First-principles data

| Formula | Case | Functional | W–O(ligand) distance (mean) [Å] | Mean bond length ⟨W–O_oxo⟩ [Å] | Mean W–O(hydroxido) bond length [Å] | Average W–O distance to the coordinated water molecules [Å] | Number of hydrogen bonds accepted from the solute by outer-shell water molecules | Count of accepted hydrogen bonds from outer-sphere water |
|---|---|---|---|---|---|---|---|---|
| [WO2(H3SiO4)2(OH)(H2O)]⁻(aq) | octahedral, singlet, ligand bound by 2 O, protonated at O ×6; ligand, in any protonation state: silicate | B3LYP-D4/C-PCM with 12 explicit outer waters | 2.002 | 1.756 | 1.945 | 2.469 | 4 | 8 |